single gas-phase pair of neutral Ni and Zr atoms, lowest-energy state found, with respect to the isolated atoms by scalar-relativistic Hartree-Fock (remark: not checked against measurements) => interaction energy (1.2 Å apart) 42.41 eV, interaction energy (1.3 Å apart) 27.39 eV, interaction energy (1.4 Å apart) 18.27 eV, interaction energy (1.5 Å apart) 12.88 eV, interaction energy (1.6 Å apart) 9.746 eV, interaction energy (1.8 Å apart) 5.704 eV
amorphous SiO2 structure of typical density obtained via bond-switching moves, one CH4 molecule, at the transition state in the bottleneck of one simulation cell, within a ring of 7 Si and 7 O, centered 2.22 Å from the nearest atom of the unperturbed glass, shortest contact H···O 2.11 Å by r2SCAN+rVV10 (remark: the glass is a bond-switching model) => harmonic wavenumber of the guest with the glass held still (7th highest mode) 1390 cm-1, harmonic wavenumber of the guest with the glass held still (8th highest mode) 1350 cm-1, harmonic wavenumber of the guest with the glass held still (9th highest mode) 1340 cm-1, harmonic wavenumber of the guest with the glass held still (10th highest mode) 600 cm-1, harmonic wavenumber of the guest with the glass held still (11th highest mode) 500 cm-1, harmonic wavenumber of the guest with the glass held still (12th highest mode) 400 cm-1
O-site vacancy at the (100)-plane 180° domain wall in Pca2₁ orthorhombic Hf0.5Zr0.5O2, tetragonal mode preserved across the wall, polar layers in registry, layered cation order along c, q = 0, defect at (0.25, 0.25, 0.25) in the nonpolar parent cell, 4-fold coordinated O site, one defect per 51 Å² of wall, wall motion with O remaining in its cation tetrahedron by LDA on r2SCAN+rVV10 geometries (remark: not checked against measurements; the fixed cell favours places midway through a step; depends on the cell's width) => barrier for the wall to step through the defect (easier direction) 0.246 eV, barrier for the wall to step through the defect (harder direction) 0.277 eV, highest overall climb for the wall to pass the defect (easier direction) 0.354 eV, highest overall climb for the wall to pass the defect (harder direction) 0.407 eV
gaseous Al(CH3CH(CH3)O)(OSiH3)(CH3) by ωB97X-D3(BJ) => dipole moment 0.50 D
gaseous SnMe(OMe)2⁺, cation of: dimethoxo(methyl)tin by ωB97M-V//ωB97X-D3(BJ) => ground-state spin multiplicity 1
CO adsorbed on bare W(110), coverage 0.88 per nm², intact by r2SCAN+rVV10 => deformation energy of the surface 0.17 eV, deformation energy of the adsorbate 0.78 eV, interaction energy of the deformed adsorbate and surface -3.26 eV, nonlocal dispersion term of the adsorption energy -0.19 eV, zero-point energy change on adsorption 0.05 eV, highest harmonic wavenumber of the adsorbate 1425 cm-1
Ge (space group #227), primary knock-on germanium atom, PKA coordinated by 4 Ge, 144-atom supercell, 0 K, recoil direction [0.69 1 -0.38], 54° from the direction to a bonded neighbor, impact parameter 1.3 Å with the Ge atom 4.5 Å ahead by r2SCAN molecular dynamics (remark: not checked against measurements; may depend on the cell's size, as an interstitial ended nearer an image of its vacancy) => threshold displacement energy (for any lasting damage) 26.0 eV, threshold displacement energy (for a Frenkel pair, not necessarily of the struck atom) 26.0 eV
single gas-phase pair of neutral S and Fe atoms, lowest-energy state found, with respect to the isolated atoms by scalar-relativistic LDA (remark: not checked against measurements) => interaction energy (1.8 Å apart) -4.826 eV
Si-Si bond cleavage in Si(SiH3)2(OH)-SiH3 (a cluster model of silicon) by HF in aqueous solution, 1 further explicit water, etchant at 1 mol/L, associative path by PBE0-D3(BJ)/SMD//B3LYP-D4 (remark: this method missed its lab check; no saddle was found, so a constrained structure stands in for it) => Gibbs energy of the second transition state relative to the separated reactants (Si-Si breaks and H transfer, 25 °C) 148.9 kJ/mol
Si (space group Fd-3m), Sn on Si's site at the intrinsic stacking fault on (111), charge 0, relative to its site in the bulk by PBEsol on rescaled r2SCAN geometries (VASP) (remark: not checked against measurements) => site energy (0.4 Å from the fault's middle, in hexagonal stacking) -0.062 eV, site energy (2.8 Å from the fault's middle, in hexagonal stacking) -0.046 eV
Cl substituting for Si at the Σ5 (210)[001] symmetric tilt grain boundary in fluorite NiSi2, most compressed Si substitutional site, solute coverage 1/1.30 nm⁻² by r²SCAN (remark: not checked against measurements) => segregation energy from a substitutional site in bulk NiSi2 (negative if bound) 0.00 eV
amorphous In-Zn-O with In:Zn = 1:1, O atom (bonded to 3 In; 3.80 Å from the defect) at an O vacancy holding two H (charge 0; as two H on metals; the missing O was bonded to 4 In; nearest metals In at 2.1 Å, In at 2.2 Å, In at 2.2 Å, In at 2.3 Å and Zn at 3.5 Å) by r²SCAN (remark: not checked against measurements; a learned potential made the glass; with the core hole its sign may differ) => initial-state O 1s binding-energy shift (relative to its element's mean in the defect-free film) -0.21 eV, initial-state O 1s binding-energy shift (relative to the same atom without the defect) 0.00 eV
interstitial O at the asymmetric 104° grain boundary (2 -3 5)/(-1 0 -1) in MnP-type NiSi, site ranked 49 of 156 from the most stable by a learned potential, 0.79 solute atoms per nm² by PBEsol + Landauer transport (remark: the same calculation in r2SCAN missed its lab check on pure metals' clean boundaries; may depend on the cell's size; may not be converged) => specific resistance added to the clean boundary's 0.1 fΩ m², specific resistance 1.95 fΩ m², mean electron reflection probability (incident from the (2 -3 5) grain) 52.4 %, mean electron reflection probability (incident from the (-1 0 -1) grain) 56.0 %, Landauer conductance per area 0.2779 ×10¹⁵ S/m²
3C-SiC, Nb_Si, [defect] = 1×10²⁰ cm⁻³, q = +1, ignoring scattering from mobile carriers by PBEsol (partly with r2SCAN force constants) + T-matrix and Boltzmann transport (remark: the same calculation in r2SCAN missed its lab check on dopants that give free carriers; the defect's scattering is probably a little low; may not be converged in the phonon mesh; from a small supercell, whose images affect the defect strongly) => lattice thermal conductivity at 300 K (free paths limited by boundaries to 20 nm) 29.1 W/(m K), lattice thermal conductivity at 300 K (free paths limited by boundaries to 100 nm) 61.3 W/(m K), lattice thermal conductivity at 300 K (free paths limited by boundaries to 1000 nm) 97.1 W/(m K)
zinc-blende AlP (space group F-43m), Sb on Al's site, charge +2, no free-carrier scattering, 1e20 defects/cm³ by r2SCAN + T-matrix and Boltzmann transport (remark: this method missed its lab check on dopants that give free carriers) => lattice thermal conductivity at 300 K (with only the defect's mass change) 46.3 W/(m K)
strained Si0.75Ge0.25(001)-(2×1):H, lattice-matched in plane to Si (−1.0%), with the reaction site excluded from the H coverage, reaction Cl* + H* → HCl(g) (recombinative desorption) at neighbouring atoms of two dimers in one row (Ge-Cl and Ge-H), 2.36 nm² surface cell by RPBE//r2SCAN+rVV10 (remark: not checked against measurements; one random arrangement of the alloy) => reaction energy (to the separated products) 1.94 eV
Ta (space group #229), surface step with line direction [1-11] on the (110) plane, non-reconstructed (6 5 -1) vicinal slab, 1 ML step height, 14.7 Å terrace width by r2SCAN+rVV10 on rescaled PBEsol geometries (remark: this method missed its lab check; run without spin, though a magnetic state lies lower) => step formation energy per period 546 meV, step formation energy per length 190.8 meV/Å
an O vacancy near the interface of amorphous Al2O3 on amorphous InGa3Zn2O8, 0.8 Å into the amorphous InGa3Zn2O8 from interface 2, total charge 0, reaction: the O vacancy + H2 → 2 H on its cations by RPBE + transition-state theory with a kT/h prefactor (remark: one path at one site in one model; not checked against measurements) => log10 of the zero-point-corrected reverse rate per second (at 125 °C) -1.8, log10 of the zero-point-corrected reverse rate per second (at 400 °C) 4.5
low-density amorphous InGaZnO4 (5.24 g/cm³), O atom (of a hydroxyl; neighbours In at 2.18 Å (which has 3 O), In at 2.38 Å (6 O), In at 2.42 Å (5 O); H at 0.969 Å; 0.97 Å from the defect) at interstitial H (charge -1; as a hydroxyl; nearest metals Ga at 2.6 Å, In at 2.7 Å, In at 2.7 Å, In at 2.9 Å and Zn at 3.0 Å) by r²SCAN (remark: not checked against measurements; a learned potential made the glass; metals trap two of the electrons, and in HSE06 such forms are almost never as stable as charge +1; includes a lasting rearrangement of the glass; without the cell's charged background, about 0.2 eV higher per unit of positive charge; with the core hole its sign may differ) => initial-state O 1s binding-energy shift (relative to its element's mean in the defect-free film) 0.62 eV, initial-state O 1s binding-energy shift (relative to the same atom without the defect) 1.12 eV
(Al_Hf, V_O) defect pair at the 180° domain wall parallel to (100) in the polar orthorhombic Pca2₁ phase of Hf0.5Zr0.5O2, tetragonal pattern preserved, polar layers aligned, layered cation ordering along c, charge state +1, defect at (0, 0, 0) and (0.25, -0.25, -0.25) in the nonpolar parent cell, 3-fold coordinated O site, one defect per 51 Å² of wall area by r2SCAN+rVV10 => shortest bond of Al (at its best place at the wall) 1.84 Å, Bader charge of Al (at its best place at the wall) 2.58 e, shortest bond of Al (in its preferred domain) 1.83 Å, Bader charge of Al (in its preferred domain) 2.58 e
dissociation of adsorbed CH2CHCHCH into CHCHCHCH* and H* on Al-terminated θ-CuAl2(001) by RPBE//rev-vdW-DF2 => activation barrier from the adsorbed reactant 1.28 eV
NaCl-type GaN with Er substituting 8.33% of the cations, 0 GPa, Ga44Er4N48 quasirandom supercell, single configuration by r2SCAN+rVV10 (remark: this method missed its lab check) => energy relative to the wurtzite phase 750.0 meV per formula unit
solid Ga2(NHtBu)2H4, molecular crystal, space group Pccn, 4 formula units per primitive cell by rev-vdW-DF2 => mean Ga-N bond length 2.019 Å, shortest intermolecular H-H contact 1.98 Å, shortest intermolecular C-C contact 3.45 Å, shortest intermolecular C-H contact 3.00 Å, shortest intermolecular Ga-C contact 4.25 Å
the reaction AlH(N(CH3)3)* → Al(N(CH3)3)* + H* on Pt(111) by rev-vdW-DF2 (remark: the saddle is mainly another motion than the bond's breaking) => Al-H distance in the transition state (breaking bond) 1.63 Å, magnitude of the transition state's imaginary frequency (rigid slab) 135 cm-1, net Bader charge on the adsorbate in the transition state 1.54 e, zero-point correction to the forward barrier -0.02 eV
InTi2C MAX phase by RPBE + Boltzmann transport (remark: the same calculation in r2SCAN missed its lab check) => phonon-limited resistivity at 295 K (along a) 9.24 μΩ cm, phonon-limited resistivity at 295 K (along c) 45.7 μΩ cm, phonon-limited resistivity at 295 K (averaged over directions) 12.6 μΩ cm
single gas-phase pair of neutral Ca and Rb atoms, lowest state found, impact parameter b = 0, vs. Ecm by scalar-relativistic Hartree-Fock (remark: not checked against measurements) => distance of closest approach (at 1 eV) 3.183 Å, distance of closest approach (at 3 eV) 2.477 Å, distance of closest approach (at 10 eV) 1.900 Å, distance of closest approach (at 30 eV) 1.498 Å, distance of closest approach (at 100 eV) 1.112 Å, distance of closest approach (at 300 eV) 0.822 Å
monoclinic HfO2 (space group P21/c), In on Hf's site, charge 0, spin 1/2, about C1 symmetry, nucleus: O with 3 Hf at 2.09 to 2.15 Å and 1 O at 2.33 Å, 2.33 Å from the atom with the most spin by HSE06 (remark: a lower, rearranged state exists) => principal ¹⁷O hyperfine value (smallest in size) 2.10 MHz, principal ¹⁷O hyperfine value (middle in size) 2.98 MHz, principal ¹⁷O hyperfine value (largest in size) -143 MHz, core-polarization part of the isotropic ¹⁷O hyperfine coupling 41.5 MHz
interstitial H in amorphous In-Ga-Zn oxide (In:Ga:Zn = 1:3:2), 168-atom sample no. 6 by HSE06 (remark: a learned potential made the glass; the activation energy is too high, to judge by measurements) => long-range migration barrier from the deepest site (charge +1) 1.23 eV
Si2H6* dissociation to SiH3SiH2* + H* on the CoSi(100) surface exposing both Co and Si by RPBE//rev-vdW-DF2 (remark: the barrier may be too low, as DFT didn't follow the whole path; it probably has a faster way to split) => activation barrier from the adsorbed reactant 0.24 eV, energy of the transition state relative to the gas-phase reactant -1.09 eV
amorphous Al2O3 with 7.2 OH per 100 Å² of surface, 1-hexyne adsorbed, 1.11 nm² supercell by transition-state theory on r2SCAN+rVV10 (remark: not checked against measurements; includes a surface proton's move; one patch of a glass that a learned potential made; the slab has a lower form) => Arrhenius activation energy of molecular desorption (250 °C) 0.75 eV, log10 of the prefactor of molecular desorption in s⁻¹ (250 °C) 17.1, log10 of the rate constant of molecular desorption in s⁻¹ (150 °C) 8.2, log10 of the rate constant of molecular desorption in s⁻¹ (250 °C) 9.9, log10 of the rate constant of molecular desorption in s⁻¹ (350 °C) 11.0, log10 of the rate constant of molecular desorption in s⁻¹ (450 °C) 11.8
single Ti adatom on suspended graphene containing a H-passivated divacancy, one H on each of its 4 edge atoms by HSE06+rVV10 on r2SCAN+rVV10 geometries (remark: the same calculation in r2SCAN+rVV10 missed its lab check) => binding energy (at its deepest site, against the free atom, positive if bound) 2.13 eV, energy relative to the free atom (at the transition state for passing through) -1.70 eV, energy relative to an adatom on the pristine sheet (at its deepest site) -0.79 eV, energy relative to an adatom on the pristine sheet (at the transition state for passing through) -0.36 eV
a free-standing (011) film of 8 cation layers cut from monoclinic (P21/c) ZrO2, with 4 H2O taken up on each face per 38 Å² cell by one-shot HSE06 on r2SCAN+rVV10 orbitals and geometries (remark: this method missed its lab check; some molecules are loosely bound and turn easily; sensitive to the arrangement of H; the k-mesh can miss a band edge) => ionisation energy (from the bulk band edge, mean of both faces) 6.07 eV